First-principles data

[PBEsol+DMFT] 2H-niobium diselenide: largest long-lived d-shell local moment in the paramagnetic state = 0.279 μB, largest instantaneous d-shell moment m_inst = 1.714 μB, quasiparticle mass enhancement = 1.209
[PBEsol+DMFT] tetragonal TiIr4Al5 (P4/mmm): largest long-lived d-shell local moment in the paramagnetic state = 0.288 μB, largest instantaneous d-shell moment m_inst = 1.649 μB, quasiparticle mass enhancement = 1.169
[PBEsol+DMFT] A15 Nb3Pt (Pm-3n): largest long-lived d-shell local moment in the paramagnetic state = 0.150 μB, largest instantaneous d-shell moment m_inst = 1.738 μB, quasiparticle mass enhancement = 1.126
[PBEsol+DMFT] TiMo2VSi4 (Pmm2): largest long-lived d-shell local moment in the paramagnetic state = 0.271 μB, largest instantaneous d-shell moment m_inst = 1.863 μB, quasiparticle mass enhancement = 1.176
[PBEsol+DMFT] tetragonal SrFeMnSi2 (I-4m2): largest long-lived d-shell local moment in the paramagnetic state = 1.916 μB, largest instantaneous d-shell moment m_inst = 2.574 μB
[PBEsol+DMFT] hexagonal TiAgZn (P-6m2), cell parameters taken from HfAgZn: largest long-lived d-shell local moment in the paramagnetic state = 0.521 μB, largest instantaneous d-shell moment m_inst = 1.812 μB, quasiparticle mass enhancement = 1.407
[PBEsol+DMFT] monoclinic Li2ScMnSe4 (P2/m): largest long-lived d-shell local moment in the paramagnetic state = 4.013 μB, largest instantaneous d-shell moment m_inst = 4.126 μB
[PBEsol+DMFT] hexagonal La2Ni2GaAs (P-6m2): largest long-lived d-shell local moment in the paramagnetic state = 0.091 μB, largest instantaneous d-shell moment m_inst = 1.007 μB, quasiparticle mass enhancement = 1.182
[PBEsol+DMFT] cubic Na2LiRhH6 (Fm-3m): largest long-lived d-shell local moment in the paramagnetic state = 0.000 μB, largest instantaneous d-shell moment m_inst = 1.046 μB
[PBEsol+DMFT] monoclinic VSn2Se4Te2 (C2/m) (remark: not the ground state): largest long-lived d-shell local moment in the paramagnetic state = 1.764 μB, largest instantaneous d-shell moment m_inst = 2.391 μB, quasiparticle mass enhancement = 2.305
[PBEsol+DMFT] orthorhombic BaNbB4 (Cmmm): largest long-lived d-shell local moment in the paramagnetic state = 0.040 μB, largest instantaneous d-shell moment m_inst = 1.669 μB, quasiparticle mass enhancement = 1.026
[PBEsol+DMFT] Rh2AgGe (P4/mmm): largest long-lived d-shell local moment in the paramagnetic state = 0.086 μB, largest instantaneous d-shell moment m_inst = 1.182 μB, quasiparticle mass enhancement = 1.185